Calculated properties

Compound & System & Theory & Remark & Nuclear quadrupole interaction constant C_Q(¹¹⁵In) [MHz] \\
\hline
amorphous InGaZnO4 of low density (5.53 g/cm³) & In atom (bonded to 6 O; to 5 O without the defect; 2.61 Å from the defect) at interstitial H (charge +1; as a hydroxyl; nearest metals In at 2.5 Å, Zn at 2.6 Å, In at 2.6 Å, Zn at 2.7 Å and Ga at 2.9 Å) & HSE06 on r2SCAN geometries & such values missed their lab check, which had only other elements; a learned potential made the glass; includes a lasting rearrangement of the glass & 194 \\